{"compound": "α-quartz SiO2(0001) with 9.7 geminal silanols per nm²", "system": "etch step (*O)2SiF2 + H2O(g) + H2O(g) → (*O)SiF2(OH) + *OH + H2O(g) (H2O breaking the Si-O back bond, with a second H2O as the proton's relay), 1.44 nm² cell", "method": "HSE06-D3(BJ)//r2SCAN+rVV10 with a CCSD(T) cluster correction", "remark": "not checked against measurements", "co-adsorption energy of both molecules before reaction (negative if bound) [eV]": -1.15, "reaction energy (from the separated reactants to the separated products) [eV]": 0.12, "reaction energy (from the separated reactants to the adsorbed products, before desorption) [eV]": -0.44}